Relaxed structures from a DFT study of randomly placed interstitial O atoms in RhSi (Pnma); 12.0 per 100 lattice sites

They can include metastable forms, forms that only their symmetry keeps from distorting, and reference structures, such as a clean host or a free molecule. Many lattices were held, and may come from another functional. Learned potentials proposed many of the starting structures, and made any amorphous part.

A periodic cell (24 O, 100 Rh and 100 Si atoms), relaxed in PBEsol with the lattice free:
224
Lattice="-5.5103 12.4301 -0.0719 -11.219 -6.2666 -6.8604 -5.5214 -3.1858 13.6209" pbc="T T T"
Si -14.944 2.383 -6.56
Rh -11.31 -5.564 -5.506
Rh -11.22 -2.593 -5.313
Rh -13.903 3.839 -4.969
Rh -13.975 0.982 -4.909
Rh -13.969 -2.015 -4.797
Rh -13.995 6.628 -4.709
Rh -8.549 -2.05 -4.612
Si -12.185 -0.55 -4.601
Si -12.757 -3.984 -4.307
Si -12.575 8.479 -4.179
Si -12.178 2.424 -3.883
Si -12.207 5.24 -3.92
O -10.968 6.397 -3.822
O -16.717 3.812 -3.741
O -11.036 3.861 -3.729
O -11.258 -6.114 -3.519
O -11.534 -0.278 -3.074
Si -10.236 -2.639 -2.953
Si -15.52 0.757 -3.036
Si -10.218 0.748 -2.805
Si -15.414 6.79 -2.726
Si -9.889 6.964 -2.682
Si -15.411 3.789 -2.6
Rh -14.007 -4.227 -2.471
Si -9.752 3.827 -2.435
Rh -8.312 -3.966 -2.081
Rh -13.789 2.216 -2.11
Rh -13.723 5.298 -2.072
Rh -8.3 8.643 -2.148
Rh -8.347 1.918 -2.014
Rh -8.476 -1.027 -1.919
Rh -8.174 5.574 -1.881
Rh -13.914 -0.987 -1.817
Rh -11.064 8.503 -1.371
Rh -11.115 -4.159 -1.305
Rh -11.244 -1.257 -1.3
Rh -5.613 -0.975 -1.345
Rh -16.614 2.218 -1.271
Rh -5.62 2.044 -1.229
Rh -11.091 2.323 -1.199
Rh -10.994 5.441 -1.191
Rh -5.421 5.487 -1.219
Rh -16.557 5.292 -1.115
Si -18.294 3.777 -0.855
Si -7.162 3.709 -0.771
Si -12.943 -5.618 -0.466
Si -12.853 0.686 -0.48
O -2.652 2.4 -0.475
Si -12.833 6.944 -0.507
Si -7.224 10.01 -0.474
Si -7.318 -2.505 -0.372
Si -7.318 0.485 -0.425
Si -1.724 0.763 -0.366
Si -12.797 3.826 -0.406
Si -7.118 7.094 -0.356
O -13.93 -3.964 -0.347
Si -12.955 -2.489 -0.245
Si -9.357 8.588 0.236
Si -9.469 -4.05 0.342
Si -9.425 -1.069 0.294
Si -3.89 -0.927 0.344
Si -14.944 -0.784 0.332
Si -9.362 1.918 0.282
Si -14.917 2.237 0.335
Si -3.666 5.63 0.385
Si -9.294 5.692 0.367
O -8.326 3.276 0.457
Si -14.896 5.332 0.45
Si -4.032 2.213 0.68
Rh -16.659 -2.266 0.931
Si -15.011 -3.936 1.029
Rh -5.482 3.955 1.047
Rh -5.479 10.251 1.013
Rh -11.133 0.444 1.078
Rh -11.092 7.129 1.083
Rh -11.153 -2.489 1.234
Rh -11.265 -5.577 1.291
Rh -5.666 0.486 1.322
Rh -16.661 3.663 1.33
Rh -11.043 4.208 1.304
Rh -5.598 -2.507 1.426
Rh -16.76 0.667 1.382
Rh -5.468 7.071 1.492
Rh -8.204 7.218 1.766
Rh -14.082 -5.908 1.926
Rh -8.354 -2.552 1.892
Rh -8.387 0.429 1.922
Rh -2.947 0.5 1.949
Rh -13.893 0.753 1.861
Rh -13.831 3.761 1.853
Rh -13.872 6.969 1.861
Rh -8.313 9.99 1.877
Rh -13.885 -2.152 2.104
Rh -8.189 4.479 2.081
Si -12.048 2.273 2.216
Si -6.893 2.309 2.223
Rh -19.514 3.596 2.22
Si -12.576 -4.074 2.634
Si -12.065 -0.769 2.835
Si -17.654 5.291 2.803
Si -6.727 11.465 2.844
Si -6.607 -1 2.921
Si -17.803 2.181 2.933
Si -12.101 5.454 2.871
Si -17.668 -0.875 3.038
Si -12.182 8.446 3.037
Si -6.524 8.573 2.959
O -16.671 -2.469 3.146
O -5.243 4.214 3.053
Si -6.371 5.57 3.163
O -11.063 6.927 3.167
Si -10.152 -2.413 3.45
Si -15.597 3.731 3.502
Si -10.075 -5.559 3.618
Si -15.639 0.749 3.585
Si -4.654 0.675 3.618
O -10.937 2.319 3.565
Si -9.967 3.948 3.552
Si -15.75 -5.603 3.68
O -11.012 -3.941 3.704
Si -9.834 0.853 3.725
Si -4.483 -2.523 3.76
Rh -8.063 2.578 4.161
Rh -13.794 5.266 4.331
Rh -13.886 -7.092 4.44
Si -15.409 -2.449 4.441
Rh -13.861 -0.585 4.424
Rh -8.387 -1.171 4.471
Si -4.425 3.785 4.468
Si -9.979 6.914 4.54
Rh -2.816 -0.846 4.604
Rh -8.194 8.472 4.572
Rh -13.906 -4.273 4.684
Rh -19.401 -0.67 4.709
Rh -13.896 2.412 4.718
Rh -8.183 5.441 4.718
Rh -19.505 2.327 4.765
Rh -8.293 -4.237 4.852
Rh -11.06 -0.749 5.013
Rh -16.589 5.248 4.98
Rh -16.69 2.32 5.122
Rh -5.633 -0.909 5.173
Rh -16.572 -0.589 5.364
Si -7.378 0.75 5.449
Rh -5.399 1.913 5.547
Rh -10.977 4.998 5.469
Rh -5.463 5.719 5.548
Rh -16.622 -4.311 5.566
Si -12.715 -2.449 5.609
Rh -10.999 8.691 5.609
Rh -11.246 -4.431 5.727
Rh -10.988 2.221 5.715
Rh -16.545 -7.385 5.886
Si -12.671 0.747 5.925
Si -6.845 3.731 5.905
Si -18.305 -2.316 6.119
Si -18.309 3.923 6.062
Si -12.595 6.724 6.12
Si -7.44 -2.417 6.212
Si -18.447 0.802 6.283
Si -12.903 3.808 6.378
Si -7.34 7.001 6.441
O -13.822 -6.926 6.545
O -13.884 5.431 6.508
Si -9.373 -0.709 6.722
Si -13.106 -5.305 6.784
Si -3.897 -0.697 6.868
O -8.43 0.826 6.881
Si -14.995 2.375 6.876
Si -14.764 -0.81 7.034
Si -20.496 2.267 7.025
O -8.251 3.52 7.019
O -8.411 10.212 7.035
O -13.34 -1.978 7.136
Si -9.525 -3.952 7.162
Si -9.294 5.166 7.165
O -13.637 0.514 7.312
Rh -11.1 -1.987 7.483
Si -9.437 2.237 7.478
Si -9.663 8.635 7.529
Si -15.417 -3.866 7.601
Rh -16.691 0.987 7.708
Si -14.976 -7.208 7.849
Rh -16.789 -1.887 7.844
Rh -5.764 -1.84 7.786
Rh -16.772 3.865 7.761
Si -14.971 5.431 7.871
Rh -11.217 3.794 8
Rh -11.199 6.71 8.074
Rh -5.621 1.002 8.304
Rh -11.286 -5.573 8.366
Rh -8.499 -2.189 8.401
Rh -11.077 0.736 8.624
Rh -8.388 6.873 8.69
Rh -13.968 3.463 8.819
Si -6.607 -3.701 8.956
Rh -14.083 7.424 9.03
Rh -14.299 -2.325 9.083
Rh -8.257 3.934 9.233
Rh -8.423 1.079 9.317
Rh -13.762 0.64 9.402
Si -12.658 5.429 9.4
O -11.328 -2.602 9.549
Si -6.948 -0.698 9.457
Si -12.36 -3.992 10.01
Si -12.122 -0.981 10.028
Si -12.109 2.317 9.985
Si -6.511 2.341 10.05
O -11.117 3.786 10.055
Si -9.766 -3.008 10.327
O -5.828 -3.269 10.397
Si -10.033 6.817 10.532
Si -10.3 -5.665 10.622
O -5.605 -0.815 10.64
Si -4.466 -2.278 10.722
Si -10.149 0.56 10.866
Si -9.698 3.825 11.036
Rh -8.598 -1.233 11.067
Rh -8.137 2.153 11.823
Rh -8.322 -4.025 11.892
Rh -11.032 8.333 12.209
Rh -10.951 5.4 12.331
Si -7.183 0.662 13.45

A periodic cell (24 O, 100 Rh and 100 Si atoms), relaxed in PBEsol with the lattice free:
224
Lattice="11.2672 0.0344 6.7612 5.6897 -0.07 -13.6173 -0.0007 15.3425 0.0837" pbc="T T T"
Rh 5.618 6.795 -12.322
Rh 5.642 0.685 -12.171
Rh 5.599 3.804 -12.246
Rh 5.735 10.004 -12.103
Rh 5.8 13.035 -12.133
Rh 8.496 6.565 -11.683
Rh 8.485 3.72 -11.497
Rh 8.612 13.137 -11.496
Rh 8.447 0.62 -11.423
Rh 8.553 10.211 -11.287
Si 10.124 2.143 -10.932
Si 10.412 5.148 -10.669
Si 4.667 8.341 -10.732
Si 4.611 2.181 -10.578
Si 4.66 11.526 -10.571
Si 10.364 11.579 -10.598
Si 4.724 14.545 -10.561
Si 10.346 14.576 -10.493
Si 6.762 6.778 -10.029
O 11.307 8.34 -10.049
Si 6.785 3.762 -9.869
Si 6.766 13.084 -9.865
Si 6.773 0.708 -9.835
O 11.42 2.127 -9.792
Si 6.826 9.988 -9.766
O 5.831 5.294 -9.606
Si 12.508 0.761 -9.403
Rh 8.691 5.195 -9.185
Rh 8.481 8.046 -9.035
Rh 8.51 11.75 -8.939
Rh 8.51 2.311 -8.807
Rh 8.546 14.6 -8.762
Rh 5.691 8.397 -8.468
Rh 5.708 2.182 -8.385
Rh 11.371 5.381 -8.278
Rh 11.252 11.41 -8.344
Rh 5.709 11.537 -8.303
Rh 11.338 14.42 -8.253
Rh 5.761 14.556 -8.166
Rh 11.238 8.381 -7.937
Si 9.439 9.887 -7.902
Rh 11.258 2.528 -7.749
Si 4.245 3.928 -7.682
Si 3.96 9.778 -7.611
Rh 5.506 5.858 -7.532
Si 9.623 0.728 -7.371
Si 15.347 3.762 -7.448
Si 15.111 6.79 -7.254
Si 15.409 12.9 -7.342
Si 15.175 0.794 -7.172
Si 9.468 6.888 -7.184
Si 9.472 12.977 -7.204
Si 4.106 13.11 -7.249
Si 3.985 0.723 -7.147
Si 9.459 3.894 -7.084
O 8.418 5.393 -7.102
O 2.962 14.452 -6.925
Si 3.646 6.813 -6.768
Si 7.265 8.371 -6.691
Si 12.877 11.305 -6.683
Si 7.544 2.158 -6.624
O 14.089 9.857 -6.587
O 13.915 3.789 -6.488
O 2.895 3.893 -6.516
Si 12.912 5.329 -6.497
Si 13.025 8.392 -6.473
O 8.373 9.89 -6.485
Si 7.348 11.43 -6.54
Si 13.062 14.427 -6.451
Si 7.389 14.483 -6.431
O 14.288 12.168 -6.303
Si 12.83 2.333 -6.078
Rh 5.84 3.484 -6.006
Rh 5.523 9.837 -5.925
Rh 11.282 0.438 -5.826
Si 7.176 5.386 -5.791
Rh 11.245 12.789 -5.755
Rh 5.644 0.696 -5.45
Rh 11.154 7.029 -5.473
Rh 11.175 3.988 -5.424
Rh 5.608 12.932 -5.388
Rh 11.402 9.933 -5.326
Rh 5.481 7.002 -5.073
Rh 8.432 0.612 -5.029
Rh 14.125 0.719 -5.031
Rh 13.997 6.854 -4.99
Rh 8.423 12.912 -4.884
Rh 8.299 7.302 -4.848
Rh 2.859 0.73 -4.72
Rh 8.465 3.534 -4.721
Rh 2.725 6.474 -4.554
Rh 14.251 13.237 -4.552
Rh 2.626 3.569 -4.458
Rh 14.225 9.986 -4.518
Rh 14.091 3.702 -4.364
Rh 2.819 12.981 -4.404
Rh 8.514 10.117 -4.285
Si 9.675 5.489 -4.128
Rh 2.727 10.134 -4.067
O 5.482 3.865 -3.95
Si 15.694 5.383 -4.02
O 11.484 13.763 -3.888
Si 10.053 14.65 -3.88
Si 4.583 2.254 -3.843
Si 10.217 8.493 -3.789
O 5.72 10.011 -3.762
Si 10.258 11.497 -3.79
Si 4.607 14.527 -3.763
O 11.23 0.901 -3.734
Si 10.375 2.474 -3.679
Si 4.536 8.542 -3.602
Si 4.519 5.321 -3.546
Si 4.662 11.543 -3.519
Si 6.801 0.83 -3.178
Si 12.279 6.945 -3.205
O 11.231 5.445 -3.12
Si 6.757 13.011 -3.081
Si 6.61 6.854 -2.971
Si 12.428 10.005 -3.033
Si 12.408 4.049 -2.875
Si 6.894 3.845 -2.833
Si 1.203 13.111 -2.757
Si 12.521 13.257 -2.658
Rh 14.177 8.312 -2.401
Si 6.878 9.911 -2.411
Si 12.314 0.755 -2.347
Rh 8.433 8.132 -2.294
Si 1.357 9.859 -2.301
Rh 14.255 14.751 -2.312
Rh 2.841 2.252 -2.218
Rh 14.214 11.723 -2.168
Rh 8.464 14.595 -2.224
Rh 8.617 2.392 -2.126
Rh 14.107 5.614 -2.147
Rh 2.786 7.928 -2.148
Rh 14.177 2.208 -2.021
Rh 2.799 5.109 -1.869
Rh 8.462 5.372 -1.867
Rh 8.513 11.527 -1.889
Rh 2.885 14.652 -1.814
Rh 2.947 11.722 -1.686
Rh 11.284 8.462 -1.6
Rh 11.3 11.496 -1.61
Rh 5.697 14.636 -1.507
Rh 5.765 2.228 -1.434
Rh 11.384 2.707 -1.33
Rh 5.668 5.277 -1.326
Rh 5.755 11.766 -1.266
Rh 5.583 8.233 -1.176
Rh 11.236 5.567 -1.021
Rh 11.245 14.354 -0.975
Si 9.824 0.829 -0.861
Si 4.058 0.768 -0.505
Si 4.052 10.038 -0.498
Si 3.995 3.705 -0.385
Si 3.849 6.663 -0.357
Si 9.659 9.978 -0.44
Si 9.358 13.093 -0.432
Si 9.48 3.838 -0.324
O 2.74 8.936 -0.311
O 14.031 10.868 -0.261
O 2.956 2.171 -0.184
Si 9.527 6.943 -0.187
O 8.586 8.5 -0.243
Si 3.998 13.18 -0.182
O 14.116 8.417 -0.12
O 8.394 0.722 0.244
Si 7.353 14.597 0.201
Si 7.368 2.221 0.335
Si 13.211 2.362 0.277
Si 1.716 5.216 0.372
Si 7.433 5.348 0.388
Si 7.491 11.488 0.436
Si 12.939 5.27 0.511
Si 1.826 14.649 0.548
Si 1.906 11.599 0.625
Si 7.048 8.396 0.746
Si 1.543 2.303 0.822
Rh 11.42 1.004 0.869
Si 12.973 11.307 0.946
Si 12.78 14.409 0.867
Si 1.74 8.523 1.01
Rh 11.134 12.657 1.075
Rh 5.562 0.694 1.214
Rh 5.59 10.247 1.228
Rh 5.622 3.704 1.262
Rh 5.575 6.598 1.255
Si 13.073 8.479 1.314
Rh 11.154 3.862 1.411
Rh 11.148 9.816 1.353
Rh 11.223 6.856 1.541
Rh 5.712 13.208 1.456
Rh 8.423 13.155 1.918
Rh 8.356 3.758 1.963
Rh 8.383 6.809 2.088
Rh 8.335 9.857 2.126
Si 10.231 14.647 2.221
Si 4.339 8.433 2.331
Rh 8.222 0.612 2.405
Si 9.987 2.085 2.505
Si 9.969 11.476 2.757
Si 10.134 5.249 3.013
Si 10.188 8.411 3.093
O 11.375 14.558 3.57
Si 12.492 0.667 3.676
O 11.104 1.645 3.708
Si 6.655 6.904 3.707
Si 6.641 9.928 3.725
O 11.233 12.038 3.725
Si 6.773 3.816 3.807
Si 12.203 6.739 3.777
Si 6.78 13.152 3.753
Si 12.244 3.796 3.859
Rh 8.33 11.484 4.44
Rh 8.564 2.397 4.584
Rh 8.49 5.374 4.675
Rh 8.418 8.309 4.664
Rh 8.527 14.574 5.073
Rh 11.284 5.325 5.441
Rh 11.232 8.233 5.379
Rh 11.347 2.324 5.691
Rh 11.491 11.535 5.797
Rh 11.368 14.688 5.758
Si 9.744 9.992 5.864

A periodic cell (24 O, 100 Rh and 100 Si atoms), relaxed in PBEsol with the lattice free:
224
Lattice="5.577 -9.4124 -6.7665 -11.2268 -9.4381 -0.0268 -5.5602 6.1939 -13.3993" pbc="T T T"
Rh -5.683 -5.838 -19.109
Rh -11.138 -11.914 -18.861
Rh -5.626 -8.684 -18.834
Rh -8.419 -8.786 -18.21
Rh -2.766 -2.462 -18.218
Rh -2.708 -5.319 -17.983
Si -6.724 -4.138 -17.528
Si -12.114 -10.361 -17.303
Si -6.622 -10.281 -17.289
Si -6.729 -7.263 -17.251
Si -1.007 -3.873 -17.197
O -5.333 -5.049 -17.116
O -5.747 -2.642 -16.944
Si -4.611 -8.668 -16.582
O -11.131 -7.192 -16.64
Si -9.989 -11.933 -16.519
Si -10.112 -8.754 -16.544
Si -10.089 -5.697 -16.463
Si -4.21 0.69 -16.155
Si -4.279 -2.552 -15.986
Rh -14.011 -6.775 -15.764
Rh -8.362 -4.097 -15.792
Si -4.61 -5.477 -15.657
Rh -2.617 -1.036 -15.712
Rh -8.323 -10.337 -15.621
Rh -2.813 -7.12 -15.564
Rh -8.39 -13.515 -15.466
Rh -2.646 -4.205 -15.515
Rh -8.421 -1.161 -15.479
Rh -8.332 -7.218 -15.435
Rh -5.513 -10.301 -15.093
Rh -11.122 -3.981 -15.082
Rh -5.496 2.488 -15.053
Rh -11.07 -10.35 -14.998
Rh -5.578 -7.434 -14.88
Rh 0.083 -3.912 -14.921
Rh 0.095 -6.781 -14.802
Rh -11.058 -7.414 -14.558
Si -7.048 0.729 -14.528
Si -1.415 -8.626 -14.361
Rh -5.526 -1.022 -14.358
Si -7.055 -11.906 -14.31
Si -7.062 -5.581 -14.313
Rh -5.531 -3.726 -14.297
Si -12.735 -5.563 -14.099
Si -7.365 -8.882 -13.931
Si -12.843 -2.427 -13.899
Si -1.54 -2.386 -13.941
O -2.757 1.46 -13.906
Si -1.781 -5.728 -13.827
Si -12.644 -8.946 -13.659
O -8.515 -3.839 -13.732
Si -7.438 -2.406 -13.638
O -2.566 -0.9 -13.567
Si -7.506 -14.839 -13.53
O -2.823 -3.384 -13.514
Si -3.675 -10.202 -13.399
O -8.364 0.774 -13.349
Si -9.371 -10.412 -13.224
Si -3.845 -7.354 -13.212
Si -9.533 2.176 -13.183
Si -3.904 2.499 -13.225
Si -9.531 -13.326 -13.085
Si -9.295 -7.296 -13.065
Si -14.974 -3.983 -13.149
Si -9.385 -0.752 -13.052
O -8.177 3.225 -13.118
O -8.275 -11.891 -12.998
O -2.667 -8.755 -12.974
Rh -5.357 -11.604 -12.679
Rh 0.239 -8.788 -12.736
Si 1.528 -6.972 -12.634
Si -4.064 -0.58 -12.552
Rh -5.636 1.202 -12.599
Rh -5.65 -5.841 -12.475
Si -9.627 -4.025 -12.443
Si -4.024 -3.922 -12.425
Rh -5.638 -8.972 -12.318
Rh -11.189 -5.867 -12.283
Rh -0.145 -5.382 -12.152
Rh -0.006 -2.297 -12.245
Rh -11.148 -2.205 -12.193
Rh -11.064 -8.863 -11.998
Rh -5.563 4.008 -11.953
Rh -5.691 -2.293 -11.866
Rh -14.007 -5.613 -11.667
Rh -2.902 -5.852 -11.607
Rh -8.403 -9.012 -11.474
Rh -13.928 -2.419 -11.523
Rh -8.592 -14.761 -11.286
Rh -8.558 -5.861 -11.311
Rh -8.413 -2.185 -11.346
Si -12.257 -4.049 -11.218
Rh -8.432 0.883 -11.241
Si -6.809 -7.355 -11.116
Rh -2.934 -11.908 -10.957
Si -6.939 -4.174 -10.964
Rh -2.885 -2.08 -11.041
Rh -2.619 0.641 -10.974
Rh -8.674 -11.897 -10.853
Rh -3.133 -8.627 -10.853
Si -1.363 -3.844 -10.859
O -0.43 -8.53 -10.691
O -5.905 -11.91 -10.635
Si -12.205 -7.155 -10.599
O -5.581 0.845 -10.466
Si -6.645 2.374 -10.465
Si -6.779 -16.497 -10.4
Si -6.611 -0.63 -10.445
Si -6.666 -10.261 -10.345
Si -1.178 -6.891 -10.287
Si -0.914 -0.855 -10.335
Si -6.79 -13.451 -10.23
Si -1.323 -10.063 -10.127
Si -4.601 -5.852 -10.009
O -11.194 -3.996 -9.806
Si -10.153 -2.476 -9.775
Si -4.489 3.945 -9.832
Si -4.653 -14.995 -9.677
Si -10.091 -8.695 -9.731
O -5.722 -7.287 -9.748
Si -10.214 -5.609 -9.72
O -5.902 -4.796 -9.737
Si -4.608 -2.477 -9.655
Si 0.947 -5.337 -9.585
O -0.117 -3.806 -9.607
Si 1.005 -8.538 -9.473
Si -4.563 -11.944 -9.28
Rh -3.055 -4.252 -9.291
Si -4.271 0.806 -9.257
Si -10.081 -11.916 -9.091
Si -4.593 -8.565 -9.13
Rh -2.739 2.588 -9.036
Rh -8.341 -0.686 -8.892
Rh -8.489 -4.056 -8.78
Rh -2.862 -13.585 -8.657
Rh 2.767 -9.955 -8.692
Rh -8.4 -10.015 -8.642
Rh 2.718 -7.012 -8.623
Rh -8.418 -13.529 -8.495
Rh -2.91 -10.249 -8.506
Rh -8.464 -6.936 -8.475
Rh -2.903 -6.875 -8.506
Rh -2.635 -0.807 -8.451
Rh -11.235 -7.194 -8.275
Rh -5.71 -16.579 -8.141
Rh -5.667 -10.263 -8.081
Rh -11.17 -10.136 -8.097
Rh -0.068 -6.892 -8.076
Rh -5.43 -1.006 -8.097
Rh -5.655 -13.606 -8.012
Rh -0.088 -10.113 -7.927
Rh -5.654 -3.877 -7.867
Rh -5.692 -6.794 -7.651
Rh -11.271 -4.432 -7.714
Si -7.33 -2.374 -7.619
Rh 0.131 -4.073 -7.473
Si -1.842 -11.916 -7.216
Si -7.478 -11.782 -7.17
Si -1.865 -8.574 -7.179
Si -1.812 -14.971 -7.081
Si -7.389 -8.542 -7.106
O -2.77 -3.832 -7.115
Si -7.429 -15.05 -7.025
Si 3.822 -8.62 -7.037
Si -7.491 -5.319 -6.99
Si -1.609 -2.386 -6.959
Si -1.668 0.827 -6.968
O -2.635 2.414 -6.965
Si -1.792 -5.423 -6.919
Si -3.885 -16.528 -6.479
Si -3.935 -13.452 -6.36
Si -9.44 -10.035 -6.411
Si 1.679 -7.073 -6.368
Si -3.891 -10.365 -6.339
Si 1.628 -10.17 -6.306
Si -9.569 -7.009 -6.338
Si -3.646 -0.817 -6.33
Si -3.962 -7.085 -6.22
Si -9.599 -4.017 -6.156
O -7.868 -1.82 -6.096
Si 1.824 -3.909 -5.955
Rh -5.444 -2.374 -5.696
Rh -5.688 -11.815 -5.579
Rh -0.091 -8.538 -5.647
Si -3.71 -3.837 -5.604
Rh -5.625 -15.103 -5.517
Rh -5.676 -8.899 -5.531
Rh -11.21 -8.498 -5.353
Rh -5.694 -5.164 -5.376
Rh -0.048 -5.572 -5.268
Rh 0.054 -1.978 -5.34
Rh -11.331 -5.544 -5.133
Rh -2.902 -8.742 -4.888
Rh -2.884 -11.953 -4.803
Rh -8.428 -11.491 -4.805
Rh -8.448 -8.571 -4.755
Rh -2.847 -5.806 -4.683
Rh 2.811 -5.716 -4.7
Rh -8.513 -5.459 -4.665
Si -6.743 -7.053 -4.464
Rh -2.72 -1.986 -4.519
Rh -2.822 0.895 -4.448
Si -7.016 -13.337 -4.269
Si -0.952 -3.74 -4.042
Si -6.625 -10.242 -3.819
Si -1.263 -7.376 -3.753
O -5.559 -1.577 -3.848
Si -1.009 -0.545 -3.666
Si -6.791 -4.017 -3.626
O 0.029 -6.395 -3.338
Si -4.605 -8.661 -3.235
O -5.592 -7.14 -3.171
Si -4.573 -5.546 -3.055
Si 1.053 -2.098 -3.107
Si -10.122 -8.564 -2.998
Rh -2.742 -4.012 -2.561
Si -4.434 -2.201 -2.642
Rh -8.383 -10.08 -2.067
Rh -8.47 -7.086 -1.937
Rh -5.59 -4 -1.512
Rh -0.004 -0.665 -1.383
Rh -5.64 -6.935 -1.131
Si -1.757 -2.398 -1.058
